Computed values

According to PET-OMAD-S (machine-learned potential), InB3Sb4 (R3m, no. 160) has a bulk modulus of 65 GPa. At the vdW-DF-C09 level, TiWO4 (I-4m2, no. 119) shows a density of states within about 0.2 eV of the Fermi level of 0.294 states/eV per atom. According to PBEsol, baddeleyite-type hafnia (-1% uniaxial strain along [001]) has a mean electron mass of 1.23 electron masses. At the PBEsol+U level, Pb2TiSnO6 (P4mm, no. 99) shows a mean electron mass of 0.41 electron masses.